First-principles data

compound & symmetry & system & theory & remark & result \\
\hline
RhAl & Pm$\bar{3}$m, cubic & Sb diffusion via vacancies, initial Sb substitution on the Rh sublattice with an Rh vacancy, most stable pair places Sb on an Al site, chemical-potential bounds set by the pure elements or zero vacancy formation energy, no other compounds considered & PBEsol on r2SCAN geometries & the same calculation in r2SCAN missed its lab check; may not be converged with the cell's size; an upper bound; diffusion in real samples may be far faster & activation energy of diffusion with equilibrium vacancies, Rh-rich 5.00 eV; activation energy of diffusion with equilibrium vacancies, Al-rich 3.07 eV \\
Ta2AlC & P63/mmc & La migration by the vacancy mechanism, on Al's site, paired with a vacancy of Al & optB86b-vdW on r2SCAN geometries & the same calculation in r2SCAN missed its lab check; an upper bound; diffusion in real samples may be far faster & activation energy of diffusion with equilibrium vacancies, referenced to bulk Al 3.11 eV \\
TiSi & Pnma & Re migration by the vacancy mechanism, on Ti's site, paired with a vacancy of Ti, axes b < c < a, rich limits set by the pure elements or spontaneous vacancies, ignoring other compounds & PBEsol on r2SCAN geometries & the same calculation in r2SCAN missed its lab check; diffusion in real samples may be far faster & activation energy of diffusion with equilibrium vacancies, Ti-rich 6.64 eV; activation energy of diffusion with equilibrium vacancies, Si-rich 4.93 eV \\
MoP & P$\bar{6}$m2, hexagonal & Nb diffusion via vacancies, Mo-site species + V_Mo pair, chemical-potential range cut off by elemental precipitation or spontaneous vacancies, stability against other compounds not imposed & PBEsol on r2SCAN geometries & the same calculation in r2SCAN missed its lab check; a structure wasn't relaxed in its final electronic state; diffusion in real samples may be far faster & activation energy of diffusion with equilibrium vacancies, Mo-rich 6.60 eV; activation energy of diffusion with equilibrium vacancies, P-rich 5.08 eV \\
Nb$_{2}$N & P$\bar{3}$1m, trigonal & Y diffusion via vacancies, Nb-site species + V_Nb pair, chemical-potential range cut off by elemental precipitation or spontaneous vacancies, stability against other compounds not imposed & DFT (r2SCAN) & this method missed its lab check; diffusion in real samples may be far faster & activation energy of diffusion with equilibrium vacancies, Nb-rich 6.21 eV; activation energy of diffusion with equilibrium vacancies, N-rich 4.63 eV \\
ZrC & Fm$\bar{3}$m, cubic & Ag diffusion via vacancies, Zr-site species + V_Zr pair, chemical-potential range cut off by elemental precipitation or spontaneous vacancies, stability against other compounds not imposed & PBEsol on r2SCAN geometries & the same calculation in r2SCAN missed its lab check; a lower resting form isn't counted; an upper bound; a lower path may be missing; diffusion in real samples may be far faster & activation energy of diffusion with equilibrium vacancies, Zr-rich 8.55 eV; activation energy of diffusion with equilibrium vacancies, C-rich 7.59 eV \\
ZrSi$_{2}$ & Cmcm, orthorhombic & Sb diffusion via vacancies, Si-site substitution with a V_Si partner, c < a < b setting, rich conditions bounded by elemental references or zero vacancy formation energy, other phases neglected & PBEsol on r2SCAN geometries & the same calculation in r2SCAN missed its lab check; diffusion in real samples may be far faster & activation energy of diffusion with equilibrium vacancies, Zr-rich 0.75 eV; activation energy of diffusion with equilibrium vacancies, Si-rich 1.89 eV \\
IrO$_{2}$ & P4$_{2}$/mnm, tetragonal & Y diffusion via vacancies, Ir-site species + V_Ir pair, chemical-potential range cut off by elemental precipitation or spontaneous vacancies, stability against other compounds not imposed & optB86b-vdW on r2SCAN geometries & the same calculation in r2SCAN missed its lab check; a structure wasn't relaxed in its final electronic state; diffusion in real samples may be far faster & activation energy of diffusion with equilibrium vacancies, Ir-rich 7.21 eV; activation energy of diffusion with equilibrium vacancies, O-rich 4.37 eV \\
RuAl & Pm$\bar{3}$m, cubic & Sb diffusion via vacancies, initial Sb substitution on the Ru sublattice with an Ru vacancy, most stable pair places Sb on an Al site, chemical-potential bounds set by the pure elements or zero vacancy formation energy, no other compounds considered & RPBE on r2SCAN geometries & the same calculation in r2SCAN missed its lab check; may not be converged with the cell's size; an upper bound; diffusion in real samples may be far faster & activation energy of diffusion with equilibrium vacancies, Ru-rich 3.67 eV; activation energy of diffusion with equilibrium vacancies, Al-rich 2.40 eV \\
Ti2AlN & P63/mmc & K migration by the vacancy mechanism, on Al's site, paired with a vacancy of Al & DFT (r2SCAN) & this method missed its lab check; diffusion in real samples may be far faster & activation energy of diffusion with equilibrium vacancies, referenced to bulk Al 3.63 eV \\
NiSi$_{2}$ & Fm$\bar{3}$m, cubic & Au diffusion via vacancies, Si-site species + V_Si pair, chemical-potential range cut off by elemental precipitation or spontaneous vacancies, stability against other compounds not imposed & optB86b-vdW on r2SCAN geometries & the same calculation in r2SCAN missed its lab check; diffusion in real samples may be far faster & activation energy of diffusion with equilibrium vacancies, Ni-rich 1.52 eV; activation energy of diffusion with equilibrium vacancies, Si-rich 2.01 eV \\
Ru2Al3 & I4/mmm & Nb migration by the vacancy mechanism, starting from Nb on Ru's site and a vacancy of Ru, whose lowest pair has Nb moved to Al's site, rich limits set by the pure elements or spontaneous vacancies, ignoring other compounds & RPBE on r2SCAN geometries & the same calculation in r2SCAN missed its lab check; an upper bound; diffusion in real samples may be far faster & activation energy of diffusion with equilibrium vacancies, Ru-rich 5.07 eV; activation energy of diffusion with equilibrium vacancies, Al-rich 3.39 eV \\
Ti2CN & I41/amd & K migration by the vacancy mechanism, an ordered alloy, on Ti's site, paired with a vacancy of Ti & PBEsol on r2SCAN geometries & the same calculation in r2SCAN missed its lab check; diffusion in real samples may be far faster & activation energy of diffusion with equilibrium vacancies, referenced to bulk Ti 10.04 eV \\
NbN & P$\bar{6}$m2, hexagonal & Ni diffusion via vacancies, Nb-site species + V_Nb pair, chemical-potential range cut off by elemental precipitation or spontaneous vacancies, stability against other compounds not imposed & PBEsol on r2SCAN geometries & the same calculation in r2SCAN missed its lab check; diffusion in real samples may be far faster & activation energy of diffusion with equilibrium vacancies, Nb-rich 5.99 eV; activation energy of diffusion with equilibrium vacancies, N-rich 3.32 eV \\
TiAlN2 & I41/amd & Sb migration by the vacancy mechanism, an ordered alloy, on N's site, paired with a vacancy of N & PBEsol on r2SCAN geometries & the same calculation in r2SCAN missed its lab check; diffusion in real samples may be far faster & equilibrium-vacancy diffusion activation energy with the chemical potential set by N$_{2}$ 6.38 eV \\
RuTi & Pm$\bar{3}$m, cubic & Hf diffusion via vacancies, Ti-site species + V_Ti pair, chemical-potential range cut off by elemental precipitation or spontaneous vacancies, stability against other compounds not imposed & PBEsol on r2SCAN geometries & the same calculation in r2SCAN missed its lab check; diffusion in real samples may be far faster & activation energy of diffusion with equilibrium vacancies, Ru-rich 4.81 eV; activation energy of diffusion with equilibrium vacancies, Ti-rich 6.32 eV \\
TaN & P$\bar{6}$m2, hexagonal & Hf diffusion via vacancies, Ta-site species + V_Ta pair, chemical-potential range cut off by elemental precipitation or spontaneous vacancies, stability against other compounds not imposed & DFT (r2SCAN) & this method missed its lab check; diffusion in real samples may be far faster & activation energy of diffusion with equilibrium vacancies, Ta-rich 7.24 eV; activation energy of diffusion with equilibrium vacancies, N-rich 4.58 eV \\
TiSi2 & Fddd & Y migration by the vacancy mechanism, on Ti's site, paired with a vacancy of Ti, axes a < b < c, rich limits set by the pure elements or spontaneous vacancies, ignoring other compounds & RPBE on r2SCAN geometries & the same calculation in r2SCAN missed its lab check; an upper bound; diffusion in real samples may be far faster & activation energy of diffusion with equilibrium vacancies, Ti-rich 7.13 eV; activation energy of diffusion with equilibrium vacancies, Si-rich 5.59 eV \\
Nb & Im-3m & K migration by the vacancy mechanism, on Nb's site, paired with a vacancy of Nb & optB86b-vdW on r2SCAN geometries & the same calculation in r2SCAN missed its lab check on differences between solutes & E$_{a}$ for diffusion, equilibrium c$_{v}$ 2.70 eV; activation energy of diffusion at a fixed vacancy concentration -0.10 eV \\
MoC & P$\bar{6}$m2, hexagonal & Fe diffusion via vacancies, Mo-site species + V_Mo pair, chemical-potential range cut off by elemental precipitation or spontaneous vacancies, stability against other compounds not imposed & DFT (r2SCAN) & this method missed its lab check; diffusion in real samples may be far faster & activation energy of diffusion with equilibrium vacancies, Mo-rich 8.57 eV; activation energy of diffusion with equilibrium vacancies, C-rich 8.15 eV \\
ZrB$_{2}$ & P6/mmm, hexagonal & Ta diffusion via vacancies, Zr-site species + V_Zr pair, chemical-potential range cut off by elemental precipitation or spontaneous vacancies, stability against other compounds not imposed & DFT (r2SCAN) & this method missed its lab check; may not be converged with the cell's size; diffusion in real samples may be far faster & activation energy of diffusion with equilibrium vacancies, Zr-rich 11.79 eV; activation energy of diffusion with equilibrium vacancies, B-rich 8.59 eV \\
TiC & Fm$\bar{3}$m, cubic & Ga diffusion via vacancies, C-site species + V_C pair, chemical-potential range cut off by elemental precipitation or spontaneous vacancies, stability against other compounds not imposed & RPBE on r2SCAN geometries & the same calculation in r2SCAN missed its lab check; diffusion in real samples may be far faster & activation energy of diffusion with equilibrium vacancies, Ti-rich 2.35 eV; activation energy of diffusion with equilibrium vacancies, C-rich 2.85 eV \\
Al & Fm$\bar{3}$m, cubic & Fe diffusion via vacancies, on the Al sublattice, in a pair with one Al vacancy & DFT (r2SCAN) & this method missed its lab check on differences between solutes & E$_{a}$ for diffusion, equilibrium c$_{v}$ 2.06 eV; activation energy of diffusion at a fixed vacancy concentration 1.32 eV \\
Zr & P6$_{3}$/mmc, hexagonal & Ga diffusion via vacancies, on the Zr sublattice, in a pair with one Zr vacancy & PBEsol on r2SCAN geometries & the same calculation in r2SCAN missed its lab check on differences between solutes & E$_{a}$ for diffusion, equilibrium c$_{v}$ 3.10 eV; activation energy of diffusion at a fixed vacancy concentration 0.92 eV \\
Ni$_{2}$Al$_{3}$ & P$\bar{3}$m1, trigonal & Bi diffusion via vacancies, Al-site species + V_Al pair, chemical-potential range cut off by elemental precipitation or spontaneous vacancies, stability against other compounds not imposed & DFT (r2SCAN) & this method missed its lab check; an upper bound; diffusion in real samples may be far faster & activation energy of diffusion with equilibrium vacancies, Ni-rich 2.79 eV; activation energy of diffusion with equilibrium vacancies, Al-rich 3.86 eV \\
TiB$_{2}$ & P6/mmm, hexagonal & Rh diffusion via vacancies, Ti-site species + V_Ti pair, chemical-potential range cut off by elemental precipitation or spontaneous vacancies, stability against other compounds not imposed & PBEsol on r2SCAN geometries & the same calculation in r2SCAN missed its lab check; may not be converged with the cell's size; diffusion in real samples may be far faster & activation energy of diffusion with equilibrium vacancies, Ti-rich 10.54 eV; activation energy of diffusion with equilibrium vacancies, B-rich 7.15 eV \\
RhSi & Pnma & Ca migration by the vacancy mechanism, on Si's site, paired with a vacancy of Si, axes b < a < c, rich limits set by the pure elements or spontaneous vacancies, ignoring other compounds & optB86b-vdW on r2SCAN geometries & the same calculation in r2SCAN missed its lab check; an upper bound; diffusion in real samples may be far faster & activation energy of diffusion with equilibrium vacancies, Rh-rich 2.22 eV; activation energy of diffusion with equilibrium vacancies, Si-rich 3.79 eV \\
NiAl & Pm$\bar{3}$m, cubic & K diffusion via vacancies, Al-site species + V_Al pair, chemical-potential range cut off by elemental precipitation or spontaneous vacancies, stability against other compounds not imposed & PBEsol on r2SCAN geometries & the same calculation in r2SCAN missed its lab check; diffusion in real samples may be far faster & activation energy of diffusion with equilibrium vacancies, Ni-rich 2.46 eV; activation energy of diffusion with equilibrium vacancies, Al-rich 3.58 eV \\
Ti3SiC2 & P63/mmc & Ta migration by the vacancy mechanism, starting from Ta on Si's site and a vacancy of Si, whose lowest pair has Ta moved to Ti's site & PBEsol on r2SCAN geometries & the same calculation in r2SCAN missed its lab check; diffusion in real samples may be far faster & activation energy of diffusion with equilibrium vacancies, referenced to bulk Si 3.51 eV \\
MoSi2 & I4/mmm & Hf migration by the vacancy mechanism, on Mo's site, paired with a vacancy of Mo, rich limits set by the pure elements or spontaneous vacancies, ignoring other compounds & PBEsol on r2SCAN geometries & the same calculation in r2SCAN missed its lab check; may not be converged with the cell's size; an upper bound; diffusion in real samples may be far faster & activation energy of diffusion with equilibrium vacancies, Mo-rich 9.77 eV; activation energy of diffusion with equilibrium vacancies, Si-rich 7.97 eV \\
V$_{2}$N & P$\bar{3}$1m, trigonal & Au diffusion via vacancies, at a V lattice site with a paired V vacancy, rich limits bounded by the pure elements or by spontaneously forming vacancies, no competing compounds included & RPBE on r2SCAN geometries & the same calculation in r2SCAN missed its lab check; diffusion in real samples may be far faster & activation energy of diffusion with equilibrium vacancies, V-rich 4.52 eV; activation energy of diffusion with equilibrium vacancies, N-rich 3.24 eV \\
Rh & Fm$\bar{3}$m, cubic & Cd diffusion via vacancies, on the Rh sublattice, in a pair with one Rh vacancy & optB86b-vdW on r2SCAN geometries & the same calculation in r2SCAN missed its lab check on differences between solutes & E$_{a}$ for diffusion, equilibrium c$_{v}$ 3.64 eV; activation energy of diffusion at a fixed vacancy concentration 1.60 eV \\